Formula  Symmetry  Method  B0 [GPa]
CsCl-type HfRu  -  PBE  194
NbMo3  P2/m, no. 10  PBEsol  256